First-principles data

crystal & symmetry & system & theory & remark & result \\
\hline
bixbyite indium sesquioxide & - & Fe on the In site, S6-symmetric In site, charge +2, 3 unpaired electrons, no free-carrier scattering & HSE06 (partly with r2SCAN force constants) + T-matrix and Boltzmann transport & the same calculation in r2SCAN missed its lab check on dopants that give free carriers; the defect's scattering is probably a little low; leaves out scattering by the defect's spin or reorientation; the change in the bonds probably reaches beyond the atoms calculated & defect concentration at which κ$_{latt}$(300 K) is 10% below its defect-free value 9.8e+19 cm⁻³ \\
polar orthorhombic (Pca21) HfO2 with Al on 12.5% of the cation sites and compensating vacancies on 3.12% of the O sites, with the dopants clustered on neighbouring sites & - & stress-free, Hf28Al4O62 cell, uniform polarization reversal through the tetragonal structure & HSE06 on r2SCAN+rVV10 geometries & not checked against measurements; the tetragonal structure is distorted & ΔE$_{sw}$ (switching barrier) 46.1 meV per formula unit \\
wurtzite InN & P63mc & Mg on In's site, charge -1, no free-carrier scattering, 1e20 defects/cm³, averaged over directions & HSE06 (partly with r2SCAN force constants) + T-matrix and Boltzmann transport & the same calculation in r2SCAN missed its lab check on dopants that give free carriers; the defect's scattering is probably a little low & phononic thermal conductivity k$_{ph}$ at 200 K 110 W m⁻¹ K⁻¹; phononic thermal conductivity k$_{ph}$ at 400 K 56.2 W m⁻¹ K⁻¹; phononic thermal conductivity k$_{ph}$ at 600 K 38.1 W m⁻¹ K⁻¹ \\
amorphous InGaZnO_x (In/Ga/Zn molar ratio 2/2/1) & - & O atom (neighbours Zn at 1.95 Å (which has 4 O), In at 2.11 Å (5 O), In at 2.16 Å (6 O), In at 2.24 Å (6 O)), defect-free, quenched sample 3, 1 eV broadening, energy scale calibrated to ZnO's measured peak & r2SCAN with half a core hole & such values missed their lab check; a learned potential made the glass & photon energy at which the O K-edge absorption cross section first reaches 0.25 Mb 531.70 eV; O K-edge absorption centroid position in the 528–548 eV window 538.75 eV; oxygen K-edge absorption peak energy (1st of 4 peaks) 533.5 eV; position of the 2nd of 4 oxygen K-edge absorption peaks 535.2 eV; photon energy at the 3rd of 4 O K-edge absorption maxima 538.5 eV; oxygen K-edge absorption peak energy (4th of 4 peaks) 543.5 eV \\
monoclinic zirconium oxide & - & complex of C on the O site and a vacancy on the O sublattice, charge +1, spin 1/2, on the O site with 4 Zr at a mean 2.21 Å and the O site with 3 Zr at a mean 2.09 Å, about C1 symmetry, nucleus: Zr with 5 O at 2.05 to 2.18 Å and 1 C at 2.18 Å, 2.18 Å from the atom with the most spin & HSE & this charge is never the stable one & atomic f spin population ρ$_{f}$ (PAW sphere) 0.001 electrons \\
dissociation of aqueous [Ce(SO$_{4}$)$_{2}$(H$_{2}$O)$_{5}$] into [Ce(SO$_{4}$)$_{2}$(OH)(H$_{2}$O)$_{3}$]⁻, H⁺ and H$_{2}$O & - & ligand, in any protonation state: sulfate & ωB97M-V/SMD//B3LYP-D4 with 12 explicit outer waters & this method missed its lab check; the method's mean absolute error on like measurements is 1.6 log units & −log K$_{a}$ at 25 °C 2.4; standard Gibbs free energy of reaction at 25 °C 13.9 kJ mol⁻¹ \\
m-HfO$_{2}$ ($\bar{1}$11) slab in vacuum (P21/c, 6 cation layers) & - & bare, doped with 2 Sc for Hf and 1 O vacancy per 44 Å² cell, dopants in the middle layers & r2SCAN+rVV10 & not checked against measurements & average effective coordination number of Sc 5.8; average Sc–ligand distance in the first coordination shell 2.108 Å; mean net atomic charge of Sc from Bader analysis 2.09 e; shortest interatomic distance d(Sc–Sc) 4.26 Å; minimum distance between Sc and the oxygen vacancy 2.23 Å; average change in bond vectors far from the dopants 0.04 Å \\
amorphous indium-zinc oxide (2:1 In:Zn) & - & Zn atom (neighbours O at 1.92, 1.99 and 2.07 Å; H at 1.61 Å; nearest metal Zn at 2.74 Å; 1.61 Å from the defect) at interstitial H (charge -1; as H on metal; nearest metals Zn at 1.6 Å, Zn at 1.7 Å, In at 3.0 Å, Zn at 3.3 Å and In at 3.4 Å) & LAK on r2SCAN geometries & such values missed their lab check; a learned potential made the glass; usually not the lowest form at this charge & QCC C_Q for Zn-67 -23.3 MHz; EFG tensor asymmetry 0.52 \\
gaseous Pd(allyl)(NH2)⁺ & - & doublet, cation of: (allyl)(amido)palladium & ωB97X-D3(BJ) & - & zero-point energy correction 2.615 eV \\
gaseous IrCl2 & - & name: iridium dichloride & ωB97M-V without VV10//ωB97X-D3(BJ) & not checked against measurements & average static electronic dipole polarizability 10.2 Å^3 \\
CNH$_{2}$(ads) → NH$_{2}$(ads) + C(ads) on mixed-terminated (Co/Si) CoSi(100) & - & - & harmonic transition-state theory on RPBE//rev-vdW-DF2 & - & 200 °C forward rate constant, log10(k/s⁻¹) -3.8; 300 °C forward rate constant, log10(k/s⁻¹) -0.9; 400 °C forward rate constant, log10(k/s⁻¹) 1.1 \\
homogeneous gas reaction in which NbCl$_{5}$ and SiH$_{2}$Cl$_{2}$ swap ligands to yield NbHCl$_{4}$ and SiHCl$_{3}$ & - & - & ωB97M-V//ωB97X-D3(BJ) & - & quantum tunnelling correction factor at 100 °C from the Eckart model for the highest transition state 1; quantum tunnelling correction factor at 200 °C from the Eckart model for the highest transition state 1; quantum tunnelling correction factor at 300 °C from the Eckart model for the highest transition state 1; quantum tunnelling correction factor at 400 °C from the Eckart model for the highest transition state 1 \\
amorphous Al2O3 with 7.2 OH per nm² & - & reaction O-H* + Mo(MeCp)(CO)2(NO) → O-Mo(CO)2(NO)* + MeCpH (Mo(MeCp)(CO)2(NO) = dicarbonyl(methylcyclopentadienyl)(nitrosyl)molybdenum) at a full inhibitor layer of bis(dimethylamino)dimethylsilane (bound by SiMe2(NMe2)2 + H* → SiC4H12N* + C2H7N; 1.8 per nm²), less one molecule per cell,, 1.11 nm² cell, gas at 10 Pa & transition-state theory on r2SCAN+rVV10 & not checked against measurements; one patch of a glass that a learned potential made; the slab has a lower form; with estimated vibrations & log₁₀ of the net reaction rate per surface site (s⁻¹) at 150 °C, side reactions ignored -7.5; log₁₀ of the net reaction rate per surface site (s⁻¹) at 250 °C, side reactions ignored -6.5; log₁₀ of the net reaction rate per surface site (s⁻¹) at 350 °C, side reactions ignored -5.9 \\
m-HfO$_{2}$ (space group P21/c) with substitutional Y at 3.12% of cation sites and F at 1.56% of anion sites & - & stress-free, one quasi-random Hf31YO63F cell & r2SCAN+rVV10 & not checked against measurements & ΔE relative to the polar Pca2_1 phase -40.7 meV per formula unit \\
gas-phase dissociative ionization e⁻ + SiMe3(OH) → SiMe2(OH) + CH3⁺ + 2 e⁻ & - & - & r2SCAN-D4//ωB97X-D3(BJ) & not checked against measurements & thermodynamic threshold (T = 0 K) 13.80 eV \\
an isolated pair of neutral Si and Cl atoms & - & lowest electronic state found, the interaction energy over the bare nuclei's repulsion & scalar-relativistic r2SCAN & not checked against measurements & Coulomb screening factor for atoms 0.125 Å apart 0.434; Coulomb screening factor for atoms 0.15 Å apart 0.381; Coulomb screening factor for atoms 0.2 Å apart 0.294; Coulomb screening factor for atoms 0.25 Å apart 0.231; Coulomb screening factor for atoms 0.3 Å apart 0.187; Coulomb screening factor for atoms 0.35 Å apart 0.158 \\